Calculated properties

1. Ga2Ca3P4 in C2/c, no. 15: DFT (PBEsol) computed band gap 0.84 eV
2. (110)-oriented MnGe4Se5 surface in I4, no. 79, 12.3 Å slab: optPBE-vdW computed band gap 0.53 eV
3. AuVNb in Cmmm, no. 65: HSE12 computed band gap 0.00 eV
4. (100)-oriented MgBa2AsSb surface in Cmc2_1, no. 36, 9.5 Å slab: DFT (PBEsol) computed band gap 0.76 eV
5. IrZn2Ge in P63/mmc, (0001) surface, 12.3 Å film: LDA+SOC computed band gap 0.00 eV
6. (001)-oriented W2V surface in I4/mmm, no. 139, 13.9 Å slab: HSE06 hybrid DFT computed band gap 0.00 eV
7. BiAlNi2Ti2 in I-42d, no. 122: HISS+SOC computed band gap 0.61 eV
8. (110)-oriented Ag3Au2Pd2 surface in C2/m, no. 12, 3.7 Å slab: HSE06 hybrid DFT computed band gap 0.00 eV
9. NiMg2O4 in Cmmm, no. 65: HSE06 hybrid DFT computed band gap 2.82 eV
10. K3MgZn2As3O12 in C2: r2SCAN meta-GGA computed band gap 4.00 eV
11. SnPt2Y, (10-10) film, t ≈ 12 Å, outermost Pt atoms replaced with Au: HISS computed band gap 0.00 eV
12. TaZrHfS6 in P312, no. 149, sheet, 1L: TM computed band gap 0.00 eV
13. (101)-oriented scheelite-type hafnium germanate surface, 4.4 Å slab: HSE06 hybrid DFT computed band gap 5.21 eV
14. (110)-oriented MoW8 surface in I4/mmm, no. 139, 6.7 Å slab: HSE06 hybrid DFT computed band gap 0.00 eV
15. (010)-oriented LaSrO4 surface in Cm, no. 8, 4.1 Å slab: HSE06 hybrid DFT computed band gap 0.00 eV
16. HfWTe3S in Cm, no. 8: rVV10 computed band gap 0.00 eV